Simulation summary

Within r2SCAN+rVV10, one triplet O2 molecule in amorphous SiC:H with a hydrogen content of 42 at.% (simulation cell Si<sub>40</sub>C<sub>44</sub>H<sub>60</sub>) (TS geometry at one supercell's bottleneck, centred 1.46 Å from the nearest atom of the empty host, with a closest O–H contact of 2.11 Å) (remark: the glass is a bond-switching model; the search can miss sites where the gas takes an electron or reacts; the gas is partly an ion, which semilocal DFT favours; another electronic state may be lower) is found to have a harmonic wavenumber of the guest with the glass held still (highest mode) of 1310 cm-1, a harmonic wavenumber of the guest with the glass held still (2nd highest mode) of 290 cm-1, a harmonic wavenumber of the guest with the glass held still (3rd highest mode) of 270 cm-1, a harmonic wavenumber of the guest with the glass held still (4th highest mode) of 220 cm-1 and a harmonic wavenumber of the guest with the glass held still (5th highest mode) of 190 cm-1. An O atom (bonded to 1 Ga and 2 Zn; 3.40 Å from the defect) at interstitial H (charge -1; as a hydroxyl; nearest metals Zn at 2.4 Å, Zn at 2.4 Å, Zn at 2.6 Å, Zn at 2.6 Å and Zn at 2.7 Å) in amorphous Ga-Zn oxide (Ga:Zn = 1:5) was studied in HSE06 on r2SCAN geometries (remark: such values missed their lab check; a learned potential made the glass; metals trap two of the electrons, and in HSE06 such forms are almost never as stable as charge +1; includes a lasting rearrangement of the glass), where its quadrupole coupling C_Q of ¹⁷O equals -4.93 MHz. A W interstitial defect in cubic cadmium monosulfide (space group F-43m, cubic) was studied in r2SCAN with HSE06 band edges (remark: a lower state may be missing; an unsure finite-size correction), where its zero phonon line (electron capture at charge +4) equals 1.16 eV, its relaxation energy (electron capture at charge +4) equals 0.34 eV, its mean phonon energy (electron capture at charge +4) equals 22 meV, its lower bound on the Huang Rhys factor (electron capture at charge +4) equals 15.8, its classical barrier to nonradiative capture (electron capture at charge +4) equals 0.48 eV and its emission width at 300 K (electron capture at charge +4) equals 0.32 eV. scission of CH<sub>3</sub>Cl* into CH<sub>3</sub>* and Cl* on γ-TiAl(110) terminated by Al was studied in harmonic transition-state theory on r2SCAN+rVV10//rev-vdW-DF2 (remark: the same calculation in rev-vdW-DF2 missed its lab check on barriers; the energy of spin polarization is rev-vdW-DF2's; the program warned about an electronic state; the slab's lower magnetic state isn't used), where its log10 of the forward rate constant in s⁻¹ (200 °C) equals 3.1, its log10 of the forward rate constant in s⁻¹ (300 °C) equals 4.7, its log10 of the forward rate constant in s⁻¹ (400 °C) equals 5.9, its log10 of the backward rate constant in s⁻¹ (300 °C, per site at unit coverages) equals -6.8 and its log10 of the reaction probability per collision from the gas (300 °C) equals -6.9. the complexation reaction [PbCl(H<sub>2</sub>O)<sub>3</sub>]⁺ + Cl⁻ → [PbCl<sub>2</sub>(H<sub>2</sub>O)] + 2 H<sub>2</sub>O in water was studied in r2SCAN-D4/SMD//B3LYP-D4 with no outer waters (remark: the same calculation in ωB97M-V/SMD missed its lab check; the method's mean absolute error on like measurements is 8.8 log units), where its log10 of the binding constant at 25 °C equals 9.2. Within optB86b-vdW on r2SCAN geometries, Ru diffusing by the vacancy mechanism in zirconium boride (ZrB<sub>2</sub>) (space group P6/mmm, hexagonal) (replacing zirconium, with a zirconium-site vacancy as its partner) (remark: not checked against measurements; an upper bound; activation energies built on it missed their lab check) is found to have a migration barrier (within the (001) plane) of 5.11 eV, a upper bound on the migration barrier (in all three dimensions) of 7.78 eV and a top of the highest hop in which the guest moves (above the lowest guest-vacancy pair) of 4.05 eV. Within r2SCAN-D4/SMD//B3LYP-D4, Si-H bond cleavage in Si(SiH<sub>3</sub>)(SnH<sub>3</sub>)(OH)-H (SiGeSn cluster model) by aqueous OH⁻ (3 extra explicit H2O, [etchant] = 1 M, associative alternative to the lowest pathway found) (remark: this method missed its lab check) is found to have a Gibbs energy barrier at 25 °C (largest rise from the reactants or any minimum reached first) of 53.7 kJ/mol. the 180° DW on (21-30) in wurtzite-type CuI (an IDB* broken by a kink at every 2.5 cells, which steps forward by shifting these kinks along, with both directions across the polar axis strained by -3%) was studied in r2SCAN+rVV10, where its mean bond length of Cu (inside a domain) equals 2.562 Å and its mean bond length of Cu (at the wall) equals 2.596 Å. Within r2SCAN+rVV10 on rescaled PBEsol geometries, the (112) surface of CoSi2 (fluorite structure, unreconstructed, terrace ending in a whole Si-Co-Si layer, vicinal to (111), third lowest-energy edge termination in PBEsol at midway chemical potentials, whose least coordinated atom is Co with 4 neighbours, with 1 fewer Si atom per period than the crystal and its terraces would have) (remark: not checked against measurements) is found to have a work function of 4.54 eV. gaseous ZnMe(CH2SiMe3) (name: methyl(trimethylsilylmethyl)zinc) was studied in B2GP-PLYP-D3(BJ)//ωB97X-D3(BJ) (remark: not checked against measurements; more diffuse functions might bind the anion more; the ion is at best metastable), where its adiabatic electron affinity equals -0.37 eV and its anion vertical detachment energy equals 0.15 eV. Within r2SCAN+rVV10, the ligand transfer F* + BBr3 → Br* + BFBr2, which hands Br to a top Al atom (originally bonded to 3 O and 3 F) on fluorinated α-Al2O3(0001), with 15.3 F per nm² (1.37 nm² cell) (remark: not checked against measurements; a surface atom is also pulled from its site) is found to have a reaction energy (from the separated reactants to the adsorbed products, before desorption) of 1.71 eV. hcp Ru(0001) surface with a single Ta adatom per surface supercell (surface unit cell of area 101 Å²) was studied in r2SCAN + Boltzmann transport (remark: this method missed its lab check), where its diffuseness 1 - p of electron scattering (share of drift momentum lost, 0 if specular) equals 0.493, its added resistivity times thickness per surface of a thick film equals 3.53 μΩ cm nm, its diffuse-scattering cross-section per defect equals 46.4 Å² and its rise in resistivity times thickness over the clean surface's, scaled to one defect per nm² equals 3.32 μΩ cm nm. Within r2SCAN, an H2O impurity (one molecule, intact or as two OH) in amorphous 3:2:1 In-Ga-Zn oxide (remark: a learned potential made the glass; not checked against measurements, and a related check on crystals missed) is found to have a standard deviation over sites beside voids of the energy as two hydroxyls less that as the whole molecule of 0.34 eV. Within transition-state theory with Eckart tunneling on PBE0-D3(BJ)//ωB97X-D3(BJ), the gas-phase reaction Hf(CH3O)(MeCp)2(CH3) + C6H5OH → Hf(OC6H5)(CH3O)(MeCp)(CH3) + MeCpH (second reactant: a molecular model of a phenolic hydroxyl; surface modeled: an oxidised carbon mask, or a resist; MeCpH: 1-methylcyclopentadiene) (remark: not checked against measurements; part of the path wasn't followed, so the barrier may be higher) is found to have a log10 of the rate constant in cm³ molecule⁻¹ s⁻¹ (100 °C, high-pressure limit) of -22.2, a log10 of the rate constant in cm³ molecule⁻¹ s⁻¹ (200 °C, high-pressure limit) of -21.0, a log10 of the rate constant in cm³ molecule⁻¹ s⁻¹ (300 °C, high-pressure limit) of -20.2 and a log10 of the rate constant in cm³ molecule⁻¹ s⁻¹ (400 °C, high-pressure limit) of -19.6. A Ru atom occupying a Ge lattice site in zinc-blende GeSi (ordered structure, neutral charge state, defect concentration 1×10²⁰ cm⁻³) was studied in HSE06 (partly with r2SCAN force constants) + T-matrix and Boltzmann transport (remark: the same calculation in r2SCAN missed its lab check; from a small supercell, whose images affect the defect strongly; the real, disordered material conducts heat much less well), where its mean phonon-defect scattering rate from the mass change alone (0.5 THz) equals 0.0015 ns⁻¹, its mean phonon-defect scattering rate from the mass change alone (1 THz) equals 0.027 ns⁻¹, its mean phonon-defect scattering rate from the mass change alone (1.5 THz) equals 0.17 ns⁻¹, its mean phonon-defect scattering rate from the mass change alone (2 THz) equals 0.91 ns⁻¹, its mean phonon-defect scattering rate from the mass change alone (3 THz) equals 14 ns⁻¹ and its mean phonon-defect scattering rate from the mass change alone (4 THz) equals 9.3 ns⁻¹. A vacancy of Zn in InGaZnO4 (space group P2/m) (with its cations ordered, net spin 0 μB at charge 0 and 1 μB at charge -1, in a metastable form at charge 0) was studied in HISS (remark: one charge is never the lowest (negative U); may be a broken-symmetry spin state), where its mass-weighted displacement ΔQ between the charge states (0/-1) equals 3.40 amu^½ Å and its largest displacement of an atom between the charge states (0/-1) equals 0.23 Å.